{"formula": "RbRh2P2", "sg": "I4/mmm", "xc": "r²SCAN+rVV10", "width of the hyperbolic range of photon energy [eV]": 0.28, "chroma C*": 10, "lightness L*": 65, "redness a*": 0.00, "yellowness b*": -10, "least plasma energy over polarisations [eV]": 1.10}
{"formula": "NiAsP", "sg": "P213", "xc": "r²SCAN", "width of the hyperbolic range of photon energy [eV]": 0.00, "chroma C*": 1, "lightness L*": 82, "redness a*": -1, "yellowness b*": 0.00, "least plasma energy over polarisations [eV]": 1.65}
{"formula": "LiTiPd2", "sg": "P4/mmm", "xc": "r²SCAN", "width of the hyperbolic range of photon energy [eV]": 0.00, "chroma C*": 5, "lightness L*": 75, "redness a*": 2, "yellowness b*": 4, "least plasma energy over polarisations [eV]": 4.02}
{"formula": "C2Zn", "sg": "P-6m2", "xc": "r²SCAN+rVV10", "width of the hyperbolic range of photon energy [eV]": 1.17, "chroma C*": 19, "lightness L*": 61, "redness a*": 3, "yellowness b*": -18, "least plasma energy over polarisations [eV]": 0.05}
{"formula": "GeNa3NiSr", "sg": "P-3m1", "xc": "r²SCAN", "width of the hyperbolic range of photon energy [eV]": 0.00, "chroma C*": 11, "lightness L*": 87, "redness a*": -6, "yellowness b*": 9, "least plasma energy over polarisations [eV]": 2.28}
{"formula": "BaMgIn3", "sg": "I-4m2", "xc": "r²SCAN+rVV10", "width of the hyperbolic range of photon energy [eV]": 0.00, "chroma C*": 3, "lightness L*": 79, "redness a*": 2, "yellowness b*": -3, "least plasma energy over polarisations [eV]": 2.85}
{"formula": "BiPtSb", "sg": "P2_13", "xc": "r²SCAN", "width of the hyperbolic range of photon energy [eV]": 0.00, "chroma C*": 2, "lightness L*": 82, "redness a*": 0.00, "yellowness b*": -2, "least plasma energy over polarisations [eV]": 2.27}
{"formula": "NiScSi2", "sg": "Cmcm", "xc": "r²SCAN", "width of the hyperbolic range of photon energy [eV]": 0.00, "chroma C*": 3, "lightness L*": 75, "redness a*": -3, "yellowness b*": 1, "least plasma energy over polarisations [eV]": 3.68}
{"formula": "Au2Ba", "sg": "P6/mmm", "xc": "r²SCAN", "width of the hyperbolic range of photon energy [eV]": 0.00, "chroma C*": 14, "yellowness b*": 13, "least plasma energy over polarisations [eV]": 3.20, "plasmonic quality −ε1/ε2 at 633 nm": 0.00, "reflectance at 633 nm [%]": 47}
{"formula": "InLiZn", "sg": "Pmma", "xc": "r²SCAN", "width of the hyperbolic range of photon energy [eV]": 0.00, "chroma C*": 3, "lightness L*": 87, "redness a*": -1, "yellowness b*": -3, "least plasma energy over polarisations [eV]": 4.68}
{"formula": "PbS2Ta", "sg": "P6_3/mmc", "xc": "r²SCAN+rVV10", "width of the hyperbolic range of photon energy [eV]": 0.34, "chroma C*": 1, "lightness L*": 68, "redness a*": 1, "yellowness b*": -1, "least plasma energy over polarisations [eV]": 2.86}
{"formula": "CaMgTl", "sg": "P-62m", "xc": "r²SCAN", "width of the hyperbolic range of photon energy [eV]": 0.11, "chroma C*": 5, "lightness L*": 82, "redness a*": 5, "yellowness b*": -1, "least plasma energy over polarisations [eV]": 3.19}
{"formula": "Ba2Cd3Sb4", "sg": "C222", "xc": "r²SCAN", "width of the hyperbolic range of photon energy [eV]": 0.00, "chroma C*": 4, "lightness L*": 74, "redness a*": -4, "yellowness b*": 0.00, "least plasma energy over polarisations [eV]": 1.81}
{"formula": "K2PtSn2", "sg": "Cmmm", "xc": "r²SCAN+rVV10", "width of the hyperbolic range of photon energy [eV]": 0.18, "chroma C*": 19, "lightness L*": 66, "redness a*": 14, "yellowness b*": 12, "least plasma energy over polarisations [eV]": 2.08}
{"formula": "PtInAl", "sg": "F-43m", "xc": "r²SCAN", "width of the hyperbolic range of photon energy [eV]": 0.00, "chroma C*": 46, "lightness L*": 92, "redness a*": -9, "yellowness b*": 45, "least plasma energy over polarisations [eV]": 8.11}
{"formula": "Mo2S2TaTi2", "sg": "I4/mmm", "xc": "r²SCAN", "width of the hyperbolic range of photon energy [eV]": 0.18, "chroma C*": 3, "lightness L*": 74, "redness a*": 3, "yellowness b*": 0.00, "least plasma energy over polarisations [eV]": 1.54}
{"formula": "MgPtGa2", "sg": "Fm-3m", "xc": "r²SCAN", "width of the hyperbolic range of photon energy [eV]": 0.00, "chroma C*": 2, "lightness L*": 81, "redness a*": 1, "yellowness b*": 2, "least plasma energy over polarisations [eV]": 5.83}
{"formula": "SrPt", "sg": "P63/mmc", "xc": "r²SCAN", "width of the hyperbolic range of photon energy [eV]": 0.00, "chroma C*": 12, "lightness L*": 60, "redness a*": 8, "yellowness b*": -9, "least plasma energy over polarisations [eV]": 2.36}
{"formula": "CdHgMg", "sg": "I4mm", "xc": "r²SCAN", "width of the hyperbolic range of photon energy [eV]": 0.00, "chroma C*": 1, "lightness L*": 95, "redness a*": 1, "yellowness b*": 1, "least plasma energy over polarisations [eV]": 8.19}
{"formula": "ScWC2", "sg": "R-3m", "xc": "r²SCAN", "width of the hyperbolic range of photon energy [eV]": 0.00, "chroma C*": 1, "lightness L*": 71, "redness a*": 0.00, "yellowness b*": -1, "least plasma energy over polarisations [eV]": 4.98}
{"formula": "BaTl2Pb2", "sg": "I4/mmm", "xc": "r²SCAN", "width of the hyperbolic range of photon energy [eV]": 0.00, "chroma C*": 5, "lightness L*": 79, "redness a*": 2, "yellowness b*": -5, "least plasma energy over polarisations [eV]": 3.49}
{"formula": "AsCV3", "sg": "Cmcm", "xc": "r²SCAN", "width of the hyperbolic range of photon energy [eV]": 0.00, "chroma C*": 7, "lightness L*": 80, "redness a*": 1, "yellowness b*": 7, "least plasma energy over polarisations [eV]": 3.02}
{"formula": "BaBiPo2Te", "sg": "P4/nmm", "xc": "r²SCAN", "width of the hyperbolic range of photon energy [eV]": 2.15, "chroma C*": 10, "lightness L*": 85, "redness a*": -4, "yellowness b*": 9, "least plasma energy over polarisations [eV]": 0.11}
{"formula": "Ba2NbO6Ta", "sg": "Fm-3m", "xc": "r²SCAN", "width of the hyperbolic range of photon energy [eV]": 0.00, "least plasma energy over polarisations [eV]": 4.03}